We ran DD-PBE0 on r2SCAN geometries on amorphous La2O3 with one added Rh atom (Fermi level at mid-gap) (remark: not checked against measurements; a learned potential made the glass) and found that its ground-state charge state is 1 e.
When a complex of C at the O position and a vacant O site in quartz (SiO2) (P3_221, #154) (net spin 0 μB at charge +2 and 1 μB at charge +1) is calculated with HSE (remark: an unsure charge correction), the double donor level (2+/1+) above Ev is 1.08 eV and the double donor level (2+/1+) below Ec is 6.75 eV.
When Bi diffusion by exchange with a vacancy in TaC (Fm-3m, #225) (on Ta's site, paired with a vacancy of Ta) is calculated with PBEsol on r2SCAN geometries (remark: not checked against measurements; a saddle isn't fully relaxed; activation energies built on it missed their lab check), the barrier to long-range 3D migration is 5.21 eV and the E_saddle,max (solute hops) − E_min (solute–vacancy pair) is 2.66 eV.
When an ordered monolayer of the alcohol C18H38O (R-OH → RO* + ½ H2, R = octadecyl) on pristine Co(0001) (4.76 molecules per nm², 1 per cell) is calculated with optB88-vdW on rev-vdW-DF2 geometries (remark: not checked against measurements; noisy by about 0.05 eV), the work function Φ of the uncoated substrate is 5.25 eV.
We ran r²SCAN on Be on Si's site next to Ga on Si's site in 4H-SiC (P63mc) (4H polytype, charge -1, on the Si site with 4 C at 1.89 to 1.90 Å) (remark: such values missed their lab check; the ground state's spin is unsure) and found that its initial-state ΔBE(C 1s) vs. defect-free crystal (single atom at r = 3.3 Å from defect center) is -0.27 eV, its mean initial-state Si 2p binding energy shift of 2 atoms at 3.4 Å from the defect centre, relative to the pristine crystal is -0.57 eV, its initial-state ΔBE(C 1s) vs. defect-free crystal (single atom at r = 3.4 Å from defect center) is 0.39 eV, its initial-state Si 2p ΔBE referenced to the defect-free host (1 atom, distance to defect center 4.0 Å, algebraic minimum over 2 nonequivalent sites at that distance) is -0.54 eV and its initial-state ΔEB(Si 2p) w.r.t. perfect crystal (one atom at r = 4.0 Å from defect center, higher-valued of 2 site types at this r) is -0.42 eV.
When the 180° domain wall on (010) in polar orthorhombic (Pca21) Hf0.889Y0.056Nb0.056O2 (with the tetragonal pattern kept and the polar layers in register, one random arrangement of 216 sites) is calculated with HSE06 on r2SCAN+rVV10 geometries (remark: not checked against measurements; a lower form on the path isn't counted), the domain wall energy density is 289 mJ/m².
When the band of the Mo-Cl stretch of Cl bonded to Mo (mixed with the wag of NH2 bonded to Si; motion of the slab's own bonds; 2 modes per cell) at the reacting site after the step N-H* + MoO2Cl2 → N-MoO2Cl* + HCl on Si(100)-(2×1), with one NH2 and one H on each dimer, and every NH2 on the same side of the row (1.2 nm² cell) is calculated with GGA-PBEsol (remark: not checked against measurements; the product may have lower forms; rough, from few k-points), the absolute IR intensity A per cell (E ∥ surface, both directions summed) is 670 km/mol.
When gaseous InCl2(OSiH3) (name: dichloro(siloxo)indium) is calculated with binary-encounter-Bethe (BEB) theory on G0W0 levels//ωB97X-D3(BJ) (remark: this method missed its lab check), the peak electron-impact total ionization cross section (TICS) is 16.0 Å².